First-principles data

Crystal & Space group & System & Functional & net spin within the atom's Voronoi cell [electrons] \\
\hline
monoclinic hafnium dioxide & P21/c, no. 14 & Ba-Ti pair (Ba(Hf)–Ti(Hf)), charge -3, spin 1/2, about C1 symmetry, nucleus: Hf with 7 O at 2.06 to 2.21 Å, 3.2 Å from the atom with the most spin & r²SCAN on HSE06 geometries & 0.001 \\
zinc-blende carborundum & - & Au-for-Si substitution, 3C polytype, charge -2, spin 1/2, about Cs symmetry, nucleus: C with 3 Si at 1.82 to 1.84 Å and 1 Au at 2.14 Å, with the most spin & r²SCAN on HSE06 geometries & 0.297 \\